| Crystal | Symmetry | Case | Functional | Remark | Result |
|---|---|---|---|---|---|
| CTaTi | Cm | on the lattice of TaVC | HISS | - | N(E) within ~0.2 eV of EF 0.326 states/eV per atom |
| AlCa2Pd3 | R-3m | - | DFT-r2SCAN | - | N(E) within ~0.2 eV of EF 0.396 states/eV per atom |
| Rh2IrAl3 | P4/mmm | - | DFT-PBEsol | - | N(E) within ~0.2 eV of EF 0.277 states/eV per atom; GH 112.7 GPa; Hill-averaged Young's modulus 289.5 GPa; elastic stiffness constant C11 353.8 GPa; elastic stiffness constant C12 158.7 GPa; elastic stiffness constant C13 160.6 GPa |
| AlCu | Pnma | - | DFT-PBEsol | doubtful | N(E) within ~0.2 eV of EF 0.280 states/eV per atom |